formula, space group, case, theory, surface energy per unit area [J m-2]
Sr₃Ga₂O₆, "R-3m, No. 166", (10-11) surface plane, r2SCAN, 0.94
Cs₃GeTe₃, "C2/c, No. 15", (201) surface plane, r²SCAN+rVV10, 0.34